{"compound": "Hf2AgCu (110)", "space_group": "P4mm", "system": "9.4 Å film", "method": "r²SCAN+SOC", "D(E) averaged from about 0.2 eV below to about 0.2 eV above EF [states/eV per atom]": 0.601}
{"compound": "In4GeS3 (100)", "space_group": "I4/mmm", "system": "5.6 Å film", "method": "hybrid DFT (HSE06)", "remark": "doubtful", "D(E) averaged from about 0.2 eV below to about 0.2 eV above EF [states/eV per atom]": 0.212}